- In3Ga2As2Sb3 (space group R3m), N substituting for As (next to 4 In), 1 in 8: r2SCAN calculated gap between filled and empty levels 0.000 eV
- nickel tungsten oxide NiWO4 (space group P2/c, no. 13): WC (remark: not the ground state) calculated widest gap near the Fermi level 0.461 eV, calculated gap between filled and empty levels 0.461 eV; vs measured: band gap 2.97 eV (wolframite)
- RbCs3OBr2 (space group Immm, no. 71): HSE06 energy of mixing from Rb4OBr2 and Cs4OBr2 in the I4/mmm structure -10.24 meV/atom
- AlGeP (space group P3m1, no. 156), (11-20) slab, 9.8-Å-thick slab: TM ionization energy 5.08 eV
- Ag6ZnSn2 intermetallic (space group Immm, no. 71): PBEsol volume 18.7 Å³/atom
- In2Cu2Ni2TiHf (space group P-4m2, no. 115): HSE06 density of states within about 0.4 eV of the Fermi level 0.329 states/eV per atom
- B5P2As2Sb (space group Imm2, no. 44), C dopant on a B site (next to 2 As and 2 Sb), 1/25 substitution: r2SCAN lattice constant a 3.369 Å, lattice constant b 3.367 Å, lattice constant c 23.94 Å, mean distance from the doped site to its 4 nearest neighbours 2.112 Å, change in volume per atom -0.522 %
- Mn2CaNP (space group Cmcm, no. 63): HSE06 density of states within about 0.2 eV of the Fermi level 0.317 states/eV per atom, spin polarisation near the Fermi level 25.15 %, largest spin moment on one atom 3.155 μB
- BiTeS (space group C2/m, no. 12), (010) slab, 6.4-Å-thick slab: rMS-RPBEl (remark: doubtful: it includes the strain energy of another functional's geometry) surface energy 0.32 J/m2
- Ir2InGa intermetallic (space group P4/mmm, no. 123): PBEsol (remark: without LO-TO splitting) top optical phonon 229 cm-1
- chromium aluminum boride CrAlB (space group P2/m, no. 10): r2SCAN density of states within about 0.4 eV of the Fermi level 0.570 states/eV per atom
- SnVSSe3 (space group Pm, no. 6), free-standing 2D crystal, layer count 2: r2SCAN (remark: doubtful: the cells may differ in a second way, such as a distortion that only some of them made, so their differences needn't come from the stated change) net moment 0.19 μB/atom